Computed values

## Sm2Mo4O15 [P-1]
DFT (r2SCAN) results
heat of formation: -2.60 eV/atom

## CaIrZnSn [Cmc21, #36]
DFT (r2SCAN) results
spectral width of the indefinite-permittivity range: 0.00 eV
mean interband ε″ (800–2500 nm): 33

## CsRbZrF6 [P-31c]
r2SCAN shifted to the HSE06 gap results
refractive index at 589 nm (E ⊥ c): 1.42
refractive index n in the crystallographic c direction at λ = 589 nm: 1.41

## Ba6Sb3O2 [I4/mmm]
r2SCAN+rVV10 results
spectral width of the indefinite-permittivity range: 0.00 eV
mean interband ε″ (800–2500 nm): 3.0